First-principles data

DFT-PBEsol gives Cs4ZnHgCl8 (space group Pm) an alloy formation enthalpy from the P21 parent compounds Cs2HgCl4 and Cs2ZnCl4 of 1.266 meV per atom.